First-principles data

formula & space group & system & method & remark & ΔEf [eV] \\
\hline
Bi2Rh3S2 & R-3m, rhombohedral & neutral rhodium-site vacancy, 28-atom cell, μi = μi(pure element) & r2SCAN meta-GGA & - & 0.21 \\
Ca2Se4SrY & P2/m, monoclinic & neutral strontium on the calcium site (site 2 of 2), 32-atom cell, μi = μi(pure element) & mBEEF & doubtful: it includes the strain energy of another functional's geometry & 0.18 \\
Ga3PSb2 & R3, rhombohedral & neutral oxygen at an interstitial site, 24-atom cell, μi = μi(pure element) & SCAN+rVV10 & doubtful: it includes the strain energy of another functional's geometry & -2.32 \\
Ca3InRh8 & Cm, monoclinic & neutral calcium-site vacancy (next to 3 Ca, 1 In and 12 Rh), 36-atom cell, μi = μi(pure element) & rev-vdW-DF2 & doubtful: it includes the strain energy of another functional's geometry & 3.14 \\
BiCoCuSn & P3m1, trigonal & neutral bismuth-site vacancy, 36-atom cell, μi = μi(pure element) & r2SCAN meta-GGA & - & 2.18 \\
Ag2LiS4Sb & I-4, tetragonal & neutral silver-site vacancy (site 2 of 2), 32-atom cell, μi = μi(pure element) & DFT (PBEsol) & - & 1.24 \\
CoRuSi3V & R3m, rhombohedral & neutral ruthenium-site vacancy, 24-atom cell, μi = μi(pure element) & DFT-LDA & doubtful: it includes the strain energy of another functional's geometry & 1.68 \\
Ir2Mg3Si2Zn & P3m1, trigonal & neutral magnesium on the iridium site (site 2 of 2), 32-atom cell, μi = μi(pure element) & HSE06 hybrid DFT & doubtful: it includes the strain energy of another functional's geometry & 3.86 \\
La2Pd9Zr & P4/mmm, tetragonal & neutral palladium self-interstitial, 24-atom cell, μi = μi(pure element) & MACE-MPA-0 (machine-learned potential) & - & 1.79 \\
Co8Ge & I4/mmm, tetragonal & neutral germanium on the cobalt site (next to 11 Co and 1 Ge), 27-atom host supercell, Co-rich regime & PET-OMat-S (machine-learned potential) & - & 0.24 \\
Tl2CuNiF6 & P4/mmm & neutral Tl vacancy, 30-atom cell, from the pure elements & r2SCAN+rVV10 & not the ground state & 2.89 \\
Ba4Bi2O & P21/m & neutral O vacancy, 28-atom cell, from the pure elements & PBEsol+D3 & doubtful: it includes the strain energy of another functional's geometry & 6.05 \\
Cu2HfIn2Ni2Ti & P-4m2, tetragonal & neutral titanium on the nickel site, 32-atom cell, μi = μi(pure element) & r2SCAN+rVV10 & - & 1.48 \\
O5PRh & C2/c, monoclinic & neutral oxygen-site vacancy (site 1 of 3), 28-atom cell, μi = μi(pure element) & BEEF-vdW & doubtful: it includes the strain energy of another functional's geometry & 0.48 \\
Cd4Se3Te & P-4m2, tetragonal & neutral tellurium-site vacancy, 32-atom cell, μi = μi(pure element) & vdW-DF-cx & doubtful: it includes the strain energy of another functional's geometry & 2.43 \\
As3GeTe3Y8 & R-3m, rhombohedral & neutral nitrogen at an interstitial site, 30-atom cell, μi = μi(pure element) & PET-OMAD-S (machine-learned potential) & - & -2.24 \\
AlCoRu & F-43m, cubic & neutral aluminum-site vacancy, 24-atom cell, μi = μi(pure element) & HSE06 hybrid DFT & doubtful: it includes the strain energy of another functional's geometry & 2.58 \\
Fe4Mo & I4/m, tetragonal & neutral iron on the molybdenum site, 25-atom host supercell, Mo-rich regime & r2SCAN meta-GGA & doubtful: it includes the strain energy of another functional's geometry & -0.59 \\
C2GaNb4 & R-3m, rhombohedral & neutral gallium on the carbon site, 28-atom cell, μi = μi(pure element) & r2SCAN meta-GGA & - & 4.98 \\
Se2SnZn & Pmmn, orthorhombic & neutral selenium-site vacancy (4-fold site), 32-atom cell, μi = μi(pure element) & DFT (PBEsol) & - & 2.60 \\
Ge6Ir7Y4 & Im-3m, cubic & neutral iridium self-interstitial, 34-atom cell, μi = μi(pure element) & optB88-vdW & doubtful: it includes the strain energy of another functional's geometry & 4.79 \\
TaW2S6 & Cm & neutral S vacancy (site 2 of 6), 27-atom cell, from the pure elements & rVV10 & - & 3.21 \\
Ag3Pd & Pmmn, orthorhombic & neutral silver on the palladium site, 32-atom host supercell, Pd-rich regime & HSE06 hybrid DFT & doubtful: it includes the strain energy of another functional's geometry & 0.57 \\
InNaSeTe & Cc, monoclinic & neutral selenium-site vacancy, 32-atom cell, μi = μi(pure element) & DFT-LDA & doubtful: it includes the strain energy of another functional's geometry & 1.91 \\